DFT results

According to r²SCAN, a Pb atom occupying a Zr lattice site in t-zirconium(IV) oxide (remark: this charge state isn't settled) has a Bader charge of the Pb atom in charge state +2 of 2.22 e.
At the r²SCAN+rVV10 level, one CO2 molecule in Si22C22O33H66 model of organosilicate glass (SiCOH) with a methyl-to-silicon ratio of 1 (saddle point at a single cell's diffusion bottleneck, whose center is 1.25 Å from the closest atom of the guest-free glass, closest contact d(O–H) = 2.51 Å) (remark: the glass is a bond-switching model; the gas only turns or shifts at the saddle; one of the path's saddles is unconfirmed, so the barrier may be too low) shows a Bader charge q_mol of the molecule of -0.04 e, a largest bond distance within the molecule of 1.168 Å, a largest shift in position of a host atom of 1.89 Å, a distortion energy of the glass matrix of 0.34 eV and a residual deformation energy of the host after guest removal of 0.04 eV.
According to PBE0-D3(BJ)//ωB97X-D3(BJ), the gas-phase dissociation Cu(acac)(CO) → Cu(CO) + acac (acac: acetylacetonato) (remark: not checked against measurements) has a bond dissociation energy D_0 of 4.33 eV.
At the HSE06 on r²SCAN+rVV10 geometries level, Ga- and Nb-codoped o-ZrO2 (Pca2₁), Ga at 6.25% and Nb at 6.25% of the cation sublattice (no applied stress, one quasirandom Zr28Ga2Nb2O64 supercell, lowest-energy route found for polarity inversion of 32 f.u., path unconstrained) (remark: not checked against measurements) shows a polarization reversal barrier of 12.7 meV per formula unit.
At the ωB97M-V/SMD//B3LYP-D4 level, the second transition state in the aqueous oxidation of the Si-H bond of Si(GeH3)F2-H (a cluster model of SiGe) by H2O2 (3 further explicit waters, etchant at 1 mol/L, multistep oxidation; at this point: H-O forms, Si-H breaks, O-O breaks and H transfer) (remark: probably too high, as this functional overestimates saddles with a long O-O bond) shows a Si-H Wiberg bond order (bond to the leaving group) of 0.54, an IAO-derived charge of the silicon center of 1.46 e and a q_IAO(leaving H) of -0.17 e.
According to r²SCAN+rVV10, Zn-Ti co-doped wurtzite GaN with 8.33% Zn and 8.33% Ti on the cation sites ((0001) film, biaxial strain ε = 0%, one quasi-random cation arrangement in a Ga40Zn4Ti4N48 cell) (remark: not checked against measurements) has an open-circuit longitudinal sound velocity along the c axis of 7.84 km/s.
According to r²SCAN on r²SCAN+rVV10 geometries, intact adsorbed N2H4 on bare Si(100), with buckled dimers (p(2×2)) (coverage 0.85 per nm²) (remark: at best metastable, as a reacted form is lower) has an adsorption-induced vacuum level shift ΔE_vac (relative to the surface without adsorbate) of -0.51 eV.
At the dielectric-dependent range-separated hybrid r²SCAN level, N_Si in free-standing monolayer MoSi2N4 (remark: an unsure charge correction; such values missed their lab check) shows a charge-state transition level (2-/-) referenced to the VBM of 2.59 eV, a charge-state transition level (2-/-) under the CBM of 0.26 eV and a defect level ε(-1/-2) with respect to the vacuum level of -3.44 eV.
At the LAK with a full core hole on r²SCAN geometries level, the mean spectrum of 32 random O atoms in amorphous In-Ga-Zn-O (In:Ga:Zn = 5:1:6) (pristine, broadened by 1 eV, energies aligned to the experimental peak of ZnO) (remark: such values missed their lab check; a learned potential made the glass) shows a photon energy at which the O K-edge absorption cross section first reaches 0.25 Mb of 531.60 eV, an intensity-weighted mean energy of the O K-edge absorption (528–548 eV) of 538.38 eV and a photon energy hν of the single maximum in the O K-edge photoabsorption cross-section of 534.1 eV.
According to r²SCAN+rVV10, the reaction Al (adatom) + Ga (top layer) → Al (top layer) + Ga (adatom) (an adatom's exchange into the top layer) on clean GaN(10-10) (1.32 nm² cell) (remark: not checked against measurements) has a reaction energy of -1.68 eV.
At the r²SCAN with semicore states level, an O atom (bonded to 3 In and 1 Ga at 1.88 to 2.35 Å) in amorphous In-Ga-Zn-O (In:Ga:Zn = 3:2:1) (defect-free, melt-quenched sample 1) (remark: such values missed their lab check; a learned potential made the glass) shows a NQCC C_Q for ¹⁷O of 1.67 MHz.
At the GGA-PBEsol level, RuAl (ruthenium monoaluminide) in Pm-3m, No. 221 (under uniaxial strain perpendicular to (110), in-plane lattice parameters fixed) (remark: past the first instability in r2SCAN) shows a true tensile stress at 18% strain of 35.8 GPa, a true tensile stress at 21% strain of 37.4 GPa, a true tensile stress at 24% strain of 38.2 GPa, a true tensile stress at 27% strain of 38.3 GPa, a true tensile stress at 30% strain of 37.7 GPa and a true tensile stress at 33% strain of 36.6 GPa.
At the HISS level, H_O in a-GaZnO (Ga:Zn = 5:1) (remark: a learned potential made the glass; not checked against measurements) shows a std. dev. of ΔEr per H over sites, vacancy filled from H2 gas, charge 0 when empty and +1 when filled, Fermi level at the conduction band minimum of 0.50 eV and a std. dev. of ΔEr per H over sites, vacancy filled from H2 gas, charge +2 when empty and +1 when filled, Fermi level at the conduction band minimum of 0.69 eV.
According to rev-vdW-DF2//r²SCAN+rVV10, the etch step *ZnF + HF(g) → *ZnF-F + H (on 1 O) (HF splitting its H-F bond; once the site has reacted with 1 HF) on bare amorphous InGaZnO4 (at a site with one Zn that starts bonded to F at 1.96, O at 1.96, O at 1.98 and O at 2.04 Å, 1.16 nm² cell) (remark: not checked against measurements; an adsorbed atom ends beneath the surface; one patch of a glass that a learned potential made; other bonds change too; the reference surface relaxed to a lower form) has an energy of the same dissociation (from the separated reactants to its lowest product found, which may be bonded otherwise than in the equation) of -1.17 eV.
At the PBE0-D3(BJ)//ωB97X-D3(BJ) level, the gas-phase dissociative ionization e⁻ + AlF3(NHMe2) → AlF2(NHMe2)⁺ + F + 2 e⁻ (remark: not checked against measurements) shows a thermodynamic threshold (T = 0 K) of 12.99 eV.
At the RPBE level, the Σ43 (335)[1-10] symmetric tilt grain boundary in rock-salt TiN (remark: not checked against measurements) shows a work of separation, W_sep of 2.75 J m⁻².